Simulation summary

At the DFT-r2SCAN level, FeBeB (Pnma) (transition: Néel) shows an energy of the disordered local moment (DLM) state above the ordered state of 55 meV per spin, a retention of local moment size upon spin disordering of 99 % and a P(spin-disordered) − P(spin-ordered) of 0.4 GPa.
At the DFT-r2SCAN level, Cu$_5$Mn (C2/m, no. 12) (transition: Curie) shows an energy of the disordered local moment (DLM) state above the ordered state of 27 meV per spin, a retention of local moment size upon spin disordering of 101 % and a P(spin-disordered) − P(spin-ordered) of 0.3 GPa.